a regular C-C bond with added S near the interface of SiO2 on the polar faces of 4H-SiC (model 4), 1.1 Å into the 4H-SiC from interface 1, the Si face, (0001), of 4H-SiC against SiO2 / HSE06 (remark: one site in one model; the defect moves or rebonds away from this site; not checked against measurements) / passivation reaction energy (negative if exothermic) exchanging atoms with orthorhombic S8 (Fermi level at mid-gap of 4H-SiC): 1.42 eV / passivation reaction energy (negative if exothermic) from H2S, releasing H2 (Fermi level at mid-gap of 4H-SiC): 1.85 eV
V_O + S near the interface of a-SiO2 on a-InGaZnO4, 0.7 Å into the a-InGaZnO4 from interface 2 / r²SCAN (remark: one site in one model; a lower structure may be missing; not checked against measurements) / passivation energy referenced to crystalline orthorhombic S8, negative when exothermic, with EF at mid-gap of amorphous InGaZnO4: 0.79 eV / H2S passivation energy with H2 as by-product, negative when exothermic, Fermi level mid-gap in amorphous InGaZnO4: 1.07 eV